{"formula": "Mg2WPd9", "sg": "P4/mmm", "case": "neutral W-on-Mg antisite, 48-atom cell", "xc": "PBEsol", "near-Fermi-level density of states (DOS, window half-width ≈ 0.4 eV) [states/eV per atom]": 0.536}
{"formula": "SrAg4Zn", "sg": "P3m1", "xc": "MS0", "near-Fermi-level density of states (DOS, window half-width ≈ 0.4 eV) [states/eV per atom]": 0.388}
{"formula": "MnFe2Ni(11-20) surface", "sg": "R-3m", "case": "film thickness 7.3 Å", "xc": "PBEsol", "remark": "doubtful", "surface energy [J/m²]": 3.08}
{"formula": "In12Ga3Si2N13", "sg": "C2", "case": "distant dopant pair", "xc": "r²SCAN", "total magnetization of the cell [μ_B]": 2, "largest on-site spin moment [μ_B]": 0.245, "pair interaction energy (negative = attractive) [eV]": -0.595}
{"formula": "ScPd6Ga2", "sg": "C2/m", "xc": "PET-OMat-S (machine-learned potential)", "average volume per atom [A^3/atom]": 15.7}
{"formula": "Pd8In2Bi", "sg": "Cmmm", "case": "zinc substitutional on indium (Zn_In), 1 out of 6", "xc": "BEEF-vdW", "near-Fermi-level density of states (DOS, window half-width ≈ 0.4 eV) [states/eV per atom]": 0.495}
{"formula": "Ba2LaRuO6", "sg": "R-3", "case": "tantalum substitutional on barium (Ta_Ba), 1 out of 6", "xc": "r²SCAN", "remark": "doubtful: a label or description may not fit the structure that was computed", "average distance from the impurity site to the 9 nearest atoms [Å]": 2.438}
{"formula": "potassium dichromate", "sg": "C2/c", "case": "neutral chromium vacancy (V_Cr), 44-atom simulation cell", "xc": "PBEsol", "remark": "doubtful: the cell isn't fully relaxed", "total magnetization of the cell [μ_B]": 6, "largest on-site spin moment [μ_B]": 1.654}
{"formula": "scheelite-type CsTcO4", "sg": "I41/a", "case": "(001) surface, 13.9 Å film", "xc": "PBEsol", "calculated min. direct gap [eV]": 3.602}
{"formula": "CsIF(110) surface", "sg": "I4/mmm", "case": "film thickness 9.3 Å", "xc": "HSE12", "E_vac − E_CBM [eV]": 2.48}
{"formula": "ordered PdIn0.5Ga0.5(110) surface", "sg": "P4/mmm", "case": "film thickness 6.5 Å", "xc": "MVS", "remark": "doubtful", "near-Fermi-level density of states (DOS, window half-width ≈ 0.2 eV) [states/eV per atom]": 0.587}
{"formula": "Ti2IrO5", "sg": "C2/m", "xc": "PBEsol", "remark": "doubtful", "min. optical phonon freq. at Γ (imag. as negative) [cm^-1]": -71.46}
{"formula": "HfMnAu4(110) surface", "sg": "P4/mmm", "case": "film thickness 9.8 Å", "xc": "HSE06", "WF [eV]": 4.60}
{"formula": "InAl2AsSb2(010) surface", "sg": "Imm2", "case": "film thickness 6.5 Å", "xc": "r²SCAN", "valence band maximum below the vacuum level [eV]": 5.31}
{"formula": "La2AuGe(110) surface", "sg": "Fm-3m", "case": "film thickness 5.3 Å", "xc": "r2SCAN+SOC", "remark": "doubtful: it includes the strain energy of another functional's geometry", "surface energy [J/m²]": 0.78}
{"formula": "KAgCdS2", "sg": "P2/c", "case": "neutral potassium vacancy (V_K), 30-atom simulation cell", "xc": "r²SCAN", "mean radial displacement of the defect's first coordination shell (positive outward) [Å]": 0.083, "displacement d_max of the most displaced host atom [Å]": 0.280}
{"formula": "NbRuRhAl", "sg": "P4mm", "xc": "r²SCAN", "calculated band-gap energy [eV]": 0.00}
{"formula": "ScCuSe2", "sg": "P3m1", "xc": "PBEsol", "average volume per atom [A^3/atom]": 20.2}
{"formula": "Ba2TiRuO6", "sg": "P4/mmm", "case": "neutral Ti-on-Ba antisite, 30-atom cell, from the pure elements", "xc": "r²SCAN", "defect formation enthalpy ΔH_f [eV]": 2.22}
{"formula": "K3OBr(100) surface", "sg": "P4/mbm", "case": "film thickness 18.2 Å", "xc": "BLYP", "valence band maximum below the vacuum level [eV]": 1.52}
{"formula": "HfW2RuO8", "sg": "Cmm2", "case": "N substituting for O (site 1 of 4), 1 in 16", "xc": "HSE06", "near-Fermi-level density of states (DOS, window half-width ≈ 0.4 eV) [states/eV per atom]": 0.133}
{"formula": "ZrNi5B2(100) surface", "sg": "Immm", "case": "film thickness 8.4 Å", "xc": "HSE03", "calculated band-gap energy [eV]": 0.00}
{"formula": "Pd5Al6", "sg": "C2/m", "case": "neutral palladium vacancy (V_Pd) (site 1 of 3), 33-atom simulation cell", "xc": "r²SCAN", "mean radial displacement of the defect's first coordination shell (positive outward) [Å]": -0.046, "displacement d_max of the most displaced host atom [Å]": 0.105}
{"formula": "LiNbO3-type zinc metatitanate", "sg": "R3c", "case": "iridium substitutional on zinc (Ir_Zn), 1 out of 8", "xc": "r2SCAN+D3(BJ)-ATM", "substitutional energy [eV]": 4.06}
{"formula": "CoPdGe2Si2(11-20) surface", "sg": "R3m", "case": "film thickness 5.9 Å", "xc": "r²SCAN", "near-Fermi-level density of states (DOS, window half-width ≈ 0.2 eV) [states/eV per atom]": 0.488}
{"formula": "Mn4BrClI10", "sg": "Imm2", "xc": "rev-vdW-DF2", "E_f [eV atom⁻¹]": -0.67}
{"formula": "SnPtO4", "sg": "Cmmm", "case": "(010) surface, 13.2 Å film", "xc": "r²SCAN", "remark": "doubtful", "WF [eV]": 6.29}
{"formula": "BaPbI", "case": "neutral iodine vacancy (V_I) in a sheet, 24-atom simulation cell", "xc": "PBEsol", "remark": "doubtful", "WF [eV]": 3.74}
{"formula": "CsCaInBr6(11-20) surface", "sg": "P312", "case": "film thickness 3.6 Å", "xc": "HSE06", "E_vac − E_CBM [eV]": 3.15}
{"formula": "ZrRhCuIn", "case": "(110)-oriented film, thickness ≈ 9 Å", "xc": "HSE12+SOC", "near-Fermi-level density of states (DOS, window half-width ≈ 0.2 eV) [states/eV per atom]": 0.410}
{"formula": "GeAs2Te4", "sg": "R-3m", "case": "Mn substituting for Ge, 1 in 4", "xc": "rVV10", "remark": "doubtful", "substitutional energy [eV]": 0.23}
{"formula": "PbGe2Br6", "sg": "R-3m", "case": "neutral Li interstitial, 36-atom cell", "xc": "HLE16", "calculated ε(lowest unoccupied) − ε(highest occupied) [eV]": 0.000}